ScFePt2 (P4/mmm), (100) surface
functional: r²SCAN
surface energy γ: 2.0 J/m²

Ga2Se3(110) (Cmc21)
functional: r2SCAN+rVV10
surface energy γ: 0.5 J/m²

Rb2GeH2(010) (P-1)
functional: r²SCAN
surface energy γ: 0.1 J/m²

InGeF6(2-1-16) (R-3)
functional: r2SCAN+rVV10
remark: perhaps lowered by a distortion
surface energy γ: 0.1 J/m²

Ga6Ru9Fe2Ta(10-10) (P-31m)
functional: r²SCAN
surface energy γ: 2.1 J/m²

NbZr3N2(131) (Amm2)
functional: GGA-PBEsol
surface energy γ: 2.4 J/m²

Cs2WO6Te(100) (P21/m)
functional: r²SCAN
surface energy γ: 0.1 J/m²

SnZr3O8(001) (I-42m)
functional: r²SCAN
surface energy γ: 1.3 J/m²

PbBi2Te2S2 (R-3m), (0001) surface
functional: r2SCAN+rVV10
surface energy γ: 0.1 J/m²

SnGa4Mg2(100) (I4/mmm)
functional: r²SCAN
surface energy γ: 0.7 J/m²

SnNb2B(10-12) (P63/mmc)
functional: GGA-PBEsol
surface energy γ: 2.2 J/m²

Nb3InTe2I6(10-12) (P3m1)
functional: r2SCAN+rVV10
surface energy γ: 0.2 J/m²

rutile PtO2(310)
functional: r²SCAN
surface energy γ: 1.6 J/m²

VB(001) (I41/amd)
functional: r²SCAN
surface energy γ: 4.1 J/m²

SnRhMn(10-12) (P63/mmc)
functional: r²SCAN
surface energy γ: 1.2 J/m²

Sn4Tl3CsTeS5(110) (P21)
functional: r2SCAN+rVV10
surface energy γ: 0.3 J/m²

AcMg2In (Fm-3m), (331) surface
functional: GGA-PBEsol
surface energy γ: 0.7 J/m²

Ba4Ta6O19 (I23), (100) surface
functional: r²SCAN
surface energy γ: 1.0 J/m²

PbBi8Sb4As3 (R3m), (0001) surface
functional: r2SCAN+rVV10
surface energy γ: 0.3 J/m²

Ca2Mg(CO3)3 (Cc), (100) surface
functional: r²SCAN
surface energy γ: 0.8 J/m²

Tc2CrC2(10-10) (P63/mmc), nonmagnetic calculation
functional: GGA-PBEsol
surface energy γ: 3.5 J/m²

SnIn2(01-11) (P-3m1)
functional: r2SCAN+rVV10
remark: perhaps lowered by a distortion
surface energy γ: 0.4 J/m²

ZnTaMo3O8 (P21), (100) surface
functional: r2SCAN+U
surface energy γ: 1.2 J/m²

TiSi39C40 (Pm), (100) surface
functional: r²SCAN
remark: may be polar
surface energy γ: 3.3 J/m²